DFT results

Within r2SCAN with spin–orbit coupling, Ti2NiPtGe2 (space group Pm) is found to have a r2SCAN band gap with spin-orbit coupling of 0.48 eV. BaAuSF (space group Cmme) was studied in r2SCAN with spin–orbit coupling, where its r2SCAN band gap with spin-orbit coupling equals 1.74 eV. Within r2SCAN with spin–orbit coupling, BaSeS (space group Cmcm) is found to have a r2SCAN band gap with spin-orbit coupling of 1.30 eV. K2Ag2HfTe4 (space group C222) was studied in r2SCAN with spin–orbit coupling, where its r2SCAN band gap with spin-orbit coupling equals 1.63 eV. Within r2SCAN with spin–orbit coupling, C28H24N2S2 (space group P-1) is found to have a r2SCAN band gap with spin-orbit coupling of 2.07 eV. Ag2ZnP2S6 (space group C2/c) was studied in r2SCAN with spin–orbit coupling, where its r2SCAN band gap with spin-orbit coupling equals 2.30 eV. Within r2SCAN with spin–orbit coupling, NaAlSiO4 (space group Pca21) is found to have a r2SCAN band gap with spin-orbit coupling of 5.40 eV. Within r2SCAN with spin–orbit coupling, K2Ru(NO)(NO2)2Cl3 (space group P21/m) is found to have a r2SCAN band gap with spin-orbit coupling of 2.43 eV. C16H12ClN3S (space group P-1) was studied in r2SCAN with spin–orbit coupling, where its r2SCAN band gap with spin-orbit coupling equals 2.24 eV. Within r2SCAN with spin–orbit coupling, C7H16NPSi (space group P21/m) is found to have a r2SCAN band gap with spin-orbit coupling of 3.01 eV. Li3Ca2PaSe6 (space group C2/m) was studied in r2SCAN with spin–orbit coupling, where its r2SCAN band gap with spin-orbit coupling equals 1.78 eV. Within r2SCAN with spin–orbit coupling, ordered TlSr0.5Ca0.5Br3 (space group R3) is found to have a r2SCAN band gap with spin-orbit coupling of 4.08 eV. RbKGeSeS2 (space group C2/m) was studied in r2SCAN with spin–orbit coupling, where its r2SCAN band gap with spin-orbit coupling equals 2.28 eV. Cs2NaAlH6 (space group R-3m) was studied in r2SCAN with spin–orbit coupling, where its r2SCAN band gap with spin-orbit coupling equals 3.12 eV. Within r2SCAN with spin–orbit coupling, Sr5CaS6 (space group C2/m) is found to have a r2SCAN band gap with spin-orbit coupling of 2.84 eV. barium diselenide (BaSe2) (space group C2/m) was studied in r2SCAN with spin–orbit coupling, where its r2SCAN band gap with spin-orbit coupling equals 0.96 eV. C9H14CdKN3O10 (space group P-1) was studied in r2SCAN with spin–orbit coupling, where its r2SCAN band gap with spin-orbit coupling equals 5.05 eV. Within r2SCAN with spin–orbit coupling, BaSrAuBi (space group F-43m) is found to have a r2SCAN band gap with spin-orbit coupling of 0.51 eV. Within r2SCAN with spin–orbit coupling, caesium hexachloroniobate(V) (CsNbCl6) (space group C2/c) is found to have a r2SCAN band gap with spin-orbit coupling of 2.56 eV. Y2HfO5 (space group C2/c) was studied in r2SCAN with spin–orbit coupling, where its r2SCAN band gap with spin-orbit coupling equals 5.15 eV. FeOsTe4 (space group P2/m) was studied in r2SCAN with spin–orbit coupling, where its r2SCAN band gap with spin-orbit coupling equals 0.52 eV. Within r2SCAN with spin–orbit coupling, C14H18O7 (space group P21) is found to have a r2SCAN band gap with spin-orbit coupling of 4.69 eV. RaTeO3 (space group P21/m) was studied in r2SCAN with spin–orbit coupling, where its r2SCAN band gap with spin-orbit coupling equals 3.30 eV. Tl2YbP4O12 (space group I-4) was studied in r2SCAN with spin–orbit coupling, where its r2SCAN band gap with spin-orbit coupling equals 0.00 eV.